{"compound": "an isolated pair of neutral H and La atoms", "system": "lowest electronic state found, classical scattering by the repulsive part of the potential, H striking La at rest, by laboratory energy", "method": "scalar-relativistic r²SCAN", "remark": "not checked against measurements", "nuclear stopping power per unit atomic number density at 101 eV [eV Å²]": 1.95, "nuclear stopping power per unit atomic number density at 302 eV [eV Å²]": 2.67, "nuclear stopping power per unit atomic number density at 1007 eV [eV Å²]": 3.22, "nuclear stopping power per unit atomic number density at 3022 eV [eV Å²]": 3.19}